With LAK on r2SCAN geometries, we obtain for an O atom (bonded to 3 Ga; 2.53 Å from the defect) at interstitial H (charge -1; as H on metal; nearest metals Zn at 1.6 Å, Ga at 1.8 Å, Ga at 2.4 Å, Ga at 2.8 Å and Ga at 2.9 Å) in amorphous phase of In-Ga-Zn-O with 1:4:1 cation stoichiometry (remark: such values missed their lab check; a learned potential made the glass; usually not the lowest form at this charge; includes a lasting rearrangement of the glass) a nuclear quadrupole coupling constant C_Q of ¹⁷O of 5.89 MHz.